Simulation summary

| crystal | space group | system | functional | remark | result | expt. |
|---|---|---|---|---|---|---|
| InBiV₂O₈ | I-4m2 | - | r2SCAN | - | density 5.787 g/cm^3; mean nearest-neighbour distance 1.805 Å; unit-cell parameter a 7.066 Å; length of lattice vector c 6.364 Å; Bi–neighbour distance averaged over the 8 closest atoms 2.409 Å; In–neighbour distance averaged over the 8 closest atoms 2.336 Å | - |
| TiMo₂Sn | Ama2 | - | revTPSS | doubtful: it includes the strain energy of another functional's geometry | enthalpy of formation -0.26 eV/atom | - |
| CsSrCO₃F | P-6m2 | - | DD-RSH-CAM | - | calculated smallest direct gap 9.076 eV | - |
| MgMoS₄ | P2/c | - | HSE06 | - | calculated energy gap 0.00 eV | - |
| CaAl₂O₄ | P2₁/m | (001) biaxial strain, ε = -0.8% | HSE06+BSE | - | n(589 nm) with excitonic effects 1.835 | unstrained CaAl2O4 (P21/c): refractive index = 1.643 (at 589 nm, single value) |
| Nb3Cr | P4/mmm | - | HSE06 | - | D(E) averaged from about 0.2 eV below to about 0.2 eV above E_F 0.825 states/eV per atom; Fermi-surface average of v_F 5.632 10⁵ m/s | - |
| Pt₃GeSi₂ | Cm | lattice parameters set to Pt₃PdSi₂ values | PBEsol | - | D(E) averaged from about 0.2 eV below to about 0.2 eV above E_F 0.365 states/eV per atom; Drude ħω_p (rms average over x, y and z) 6.162 eV; mean ρ_0 × λ over crystal directions 10.72 10⁻¹⁶ Ω m² | - |
| Ca₂YS₃ | P-3m1 | under uniaxial strain of +3% in the [0001] direction, other dimensions fixed | r²SCAN+D3(BJ) | - | calculated energy gap 0.00 eV | - |
| NbPt2SSe5 | P3m1 | - | r²SCAN+rVV10 | - | wavenumber of the lowest-lying optical phonon at the Brillouin zone centre (negative if imaginary) 20.85 cm⁻¹ | - |
| Ba₂MgS₂Cl₂ | I4/mmm | - | r2SCAN | - | density 3.689 g/cm^3; mean nearest-neighbour distance 2.774 Å; unit-cell parameter a 4.949 Å; length of lattice vector c 15.95 Å; avg. NN distance (Cl) 2.846 Å | - |
| Mg₂Sc₂MoWO₈ | C2/m | +1.5% uniaxial deformation along [010] | r²SCAN+D3(BJ)-ATM | not the ground state | net magnetic moment μ 0.00 μ_B/atom | - |
| In₂Ga₅P₃As₄ | R3m | - | HSE06 | - | calculated smallest direct gap 1.347 eV | - |
| Ti₄Ni₄In₂SbP | I-4 | - | PET-OMat-S+D3(BJ) (machine-learned potential) | - | enthalpy of formation -0.51 eV/atom | - |
| CaScTaAu₂ | I-4m2 | - | r2SCAN | - | D(E) averaged from about 0.2 eV below to about 0.2 eV above E_F 0.982 states/eV per atom; Drude ħω_p (rms average over x, y and z) 1.677 eV; unscreened plasma energy in the basal plane 1.659 eV; free-carrier plasma energy in the c direction 1.713 eV; mean ρ_0 × λ over crystal directions 44.24 10⁻¹⁶ Ω m²; in-plane ρλ product 46.08 10⁻¹⁶ Ω m² | - |
| ilmenite-type ZnTiO₃ | - | - | SG4 | - | total (electronic + ionic) dielectric constant 25.4 | static permittivity = 20 (at 1 MHz) |
| WTlOBr4 | C2/m | +1.6% biaxial strain in the (100) plane, other dimensions held | rVV10 | - | D(E) averaged from about 0.2 eV below to about 0.2 eV above E_F 0.925 states/eV per atom; mean in-plane stress σ_∥ (positive = tensile) 2.159 GPa | - |
| RbAlBr₅Cl | P1 | - | PBEsol | - | bulk modulus B 5 GPa | - |
| Zr₂Au₃ | P4/nmm | - | MACE-MPA-0 (machine-learned potential) | - | enthalpy of formation -0.53 eV/atom | - |
| NbNi₄Ga | P-1 | - | r²SCAN+rVV10 | - | volume per atom 12.1 Å³/atom | - |
| SrNi₃ZnAl | P2/m | - | LDA | doubtful: it includes the strain energy of another functional's geometry | enthalpy of formation -0.29 eV/atom | - |
| Cu₂TeF₆ | P-31m | - | HSE06 | - | wavenumber of the lowest-lying optical phonon at the Brillouin zone centre (negative if imaginary) -197.0 cm⁻¹ | - |
| BaCaMo₂N₂ | P-4m2 | - | r2SCAN | - | volume per atom 19.1 Å³/atom | - |
| Ca₄CoCuAg₂N₂ | I4/mmm | - | r²SCAN+rVV10 | - | volume per atom 18.2 Å³/atom | - |
| Sn2ReMoS8 | P3m1 | - | r2SCAN | - | D(E) averaged from about 0.4 eV below to about 0.4 eV above E_F 0.198 states/eV per atom | - |